Computed values

harmonic transition-state theory on optB88-vdW//rev-vdW-DF2 run on the reaction HCl* → Cl* + H* on Mo(110) precovered with 5.3 C per nm², 1.12 nm² cell (remark: the same calculation in rev-vdW-DF2 missed its lab check on clean surfaces' barriers; the surface itself rearranges; the layer rearranges into a lower form than its reference; the layer has a lower arrangement that the search missed; the saddle is mainly another motion than the bond's breaking) finished: log10 of the reverse rate coefficient in s⁻¹ per surface site at 300 °C, for unit coverages of the reacting species = -8.7
harmonic transition-state theory on RPBE//rev-vdW-DF2 run on elementary step SiCl(CH3)3* + * → SiCl(CH3)2* + CH3* on Ru(0001) (remark: only an estimate, as no saddle converged; further bonds break past the saddle) finished: log10 of the reverse rate coefficient in s⁻¹ per surface site at 300 °C, for unit coverages of the reacting species = -5.6, log10 of the reactive sticking coefficient at 300 °C = -20.2
harmonic transition-state theory on r2SCAN+rVV10//rev-vdW-DF2 run on decomposition of adsorbed SiH2F to adsorbed SiH2 and adsorbed F on the silicon-terminated (10-11) face of hexagonal MoSi2 (remark: the same calculation in rev-vdW-DF2 missed its lab check on barriers; the surface itself rearranges; further bonds break past the saddle) finished: log10 of the reverse rate coefficient in s⁻¹ per surface site at 300 °C, for unit coverages of the reacting species = 9.7
harmonic transition-state theory on rev-vdW-DF2 run on *SiHOCH3 → *SiOCH3 + *H on NbSi2(10-12) (Si-terminated) (remark: this method missed its lab check on barriers) finished: log10 of the reverse rate coefficient in s⁻¹ per surface site at 300 °C, for unit coverages of the reacting species = 9.4
harmonic transition-state theory on rev-vdW-DF2 run on decomposition of adsorbed Mo(HBr)(NH) to adsorbed Mo(NH) and HBr over the Mo/N-terminated (001) surface of β-Mo2N (remark: this method missed its lab check on barriers; the program warned about an electronic state) finished: log10 of the reverse rate coefficient in s⁻¹ per surface site at 300 °C, for unit coverages of the reacting species = 10.8
harmonic transition-state theory on optB88-vdW//rev-vdW-DF2 run on CHCHC(ads) → CHC(ads) + CH(ads) on PtSi(011) with Si termination, axes b < a < c (remark: the same calculation in rev-vdW-DF2 missed its lab check on barriers; the surface itself rearranges) finished: log10 of the reverse rate coefficient in s⁻¹ per surface site at 300 °C, for unit coverages of the reacting species = 0.5
harmonic transition-state theory on RPBE//rev-vdW-DF2 run on N2* → 2 N* on NH-precovered Ir(111) (7.8 NH/nm²), surface cell area 1.03 nm² (remark: the layer rearranges into a higher form than its reference, and a lower one may exist) finished: log10 of the reverse rate coefficient in s⁻¹ per surface site at 300 °C, for unit coverages of the reacting species = -2.5, log10 of the reactive uptake coefficient at 300 °C, excluding site blocking by the layer = -38.6
harmonic transition-state theory on r2SCAN+rVV10//rev-vdW-DF2 run on H* + Ta(CH3)3Cl2* → CH4* + Ta(CH3)2Cl2* on Si-terminated TaSi2(10-12) (remark: the same calculation in rev-vdW-DF2 missed its lab check on barriers; the surface itself rearranges) finished: log10 of the reverse rate coefficient in s⁻¹ per surface site at 300 °C, for unit coverages of the reacting species = -5.4
harmonic transition-state theory on optB88-vdW//rev-vdW-DF2 run on surface reaction H2O2_ads → OOH_ads + H_ads on single-crystal Rh(111) (remark: the same calculation in rev-vdW-DF2 missed its lab check on barriers; a bond is so stretched that an adsorbate may be little more than its pieces; only an estimate, as no saddle converged; further bonds break past the saddle) finished: log10 of the reverse rate coefficient in s⁻¹ per surface site at 300 °C, for unit coverages of the reacting species = 5.4
harmonic transition-state theory on optB88-vdW//rev-vdW-DF2 run on OSiO(ads) → SiO(ads) + O(ads) on IrAl(110) with mixed Al/Ir termination (remark: the same calculation in rev-vdW-DF2 missed its lab check on barriers; a pose that displaces a surface atom is lower) finished: log10 of the reverse rate coefficient in s⁻¹ per surface site at 300 °C, for unit coverages of the reacting species = 9.1
harmonic transition-state theory on RPBE//rev-vdW-DF2 run on bond scission in TiF4* yielding TiF3* + F* on TiSi2(111) (Strukturbericht C54, Si-terminated, 8.8 preadsorbed Si* per nm²), surface cell area 1.36 nm² (remark: DFT didn't follow the whole path; the saddle is mainly another motion than the bond's breaking) finished: log10 of the reverse rate coefficient in s⁻¹ per surface site at 300 °C, for unit coverages of the reacting species = 6.8, log10 of the reactive sticking coefficient at 300 °C = -12.0
harmonic transition-state theory on RPBE//rev-vdW-DF2 run on elementary step Co(acac)2* → Co(CH3C(O)CHC(CH2)O)(acac)* + H* over Co(0001), acac: acetylacetonate (remark: it probably has a faster way to split) finished: log10 of the reverse rate coefficient in s⁻¹ per surface site at 300 °C, for unit coverages of the reacting species = 6.9, log10 of the reactive sticking coefficient at 300 °C = -23.4
harmonic transition-state theory on rev-vdW-DF2 run on the reaction Al(CH2CHCH2)(CH3)2* → Al(CH2CHCH2)(CH3)* + CH3* on Al/Co-terminated CoAl(110) (remark: this method missed its lab check on barriers; the path may not begin at the reactant's pose) finished: log10 of the reverse rate coefficient in s⁻¹ per surface site at 300 °C, for unit coverages of the reacting species = 5.3, log10 of the reactive sticking coefficient at 300 °C = 0.0
harmonic transition-state theory on RPBE//rev-vdW-DF2 run on dissociation of adsorbed Ti(CH3)Br3 into adsorbed TiBr3 and CH3 on the Al-terminated Al3Ti(110) surface (remark: the program warned about an electronic state; a stray imaginary mode, so a lower structure may lie near; no saddle was found on the path) finished: log10 of the reverse rate coefficient in s⁻¹ per surface site at 300 °C, for unit coverages of the reacting species = 9.4
harmonic transition-state theory on rev-vdW-DF2 run on TiF4* + AlI3* ⟶ AlFI3* + TiF3* step at the Al-terminated γ-TiAl (110) slab (remark: this method missed its lab check on barriers; a reactant or product has no intact minimum) finished: log10 of the reverse rate coefficient in s⁻¹ per surface site at 300 °C, for unit coverages of the reacting species = 3.5
harmonic transition-state theory on rev-vdW-DF2 run on AlF2I(ads) → AlFI(ads) + F(ads) on NiAl(110) with mixed Al/Ni termination (remark: this method missed its lab check on barriers) finished: log10 of the reverse rate coefficient in s⁻¹ per surface site at 300 °C, for unit coverages of the reacting species = 12.5, log10 of the reactive sticking coefficient at 300 °C = 0.0